First-principles data

At the LDA level, SrPd4Ag (F-43m) (remark: doubtful: it includes the strain energy of another functional's geometry) shows an energy of formation of -0.28 eV/atom.
According to PET-OMat-S (machine-learned potential), Cd3Se2Te (Fdd2) has an energy of formation of -0.56 eV/atom.
At the HSE06 level, hexagonal Ag₄Mg₆Ba (P-6m2) (remark: doubtful: it includes the strain energy of another functional's geometry) shows an energy of formation of -0.18 eV/atom.
At the HSE06 level, tetragonal NbAlO₄ (I4₁md) shows an energy of formation of -2.87 eV/atom.
According to r2SCAN, monoclinic LuSeO₃F (P2₁/m) has an energy of formation of -2.54 eV/atom.
According to MS-B86bl, tetragonal CdZnPtPd₃ (I4/mmm) (remark: doubtful: it includes the strain energy of another functional's geometry) has an energy of formation of -0.28 eV/atom.
According to rSCAN, hexagonal Mn₂RbCsBr₆ (P-6m2) (remark: not the ground state; doubtful: it includes the strain energy of another functional's geometry) has an energy of formation of -1.67 eV/atom.
According to rSCAN, trigonal Pt₃SnS₄Se₄ (P-3m1) (remark: doubtful: it includes the strain energy of another functional's geometry) has an energy of formation of -0.41 eV/atom.
According to r2SCAN+rVV10, monoclinic AlSc₂Y₃N₆ (C2/m) has an energy of formation of -1.87 eV/atom.
At the r2SCAN+SOC level, tetragonal GaPtNb₆ (I4/mmm) (remark: doubtful: it includes the strain energy of another functional's geometry) shows an energy of formation of -0.27 eV/atom.
According to AM05, orthorhombic Zr₂Hf₂SiC₂ (Cmcm) (remark: doubtful: it includes the strain energy of another functional's geometry) has an energy of formation of -0.84 eV/atom.
According to PET-OMat-S (machine-learned potential), trigonal AlGa₂Pd₂ (P-3m1) has an energy of formation of -0.61 eV/atom.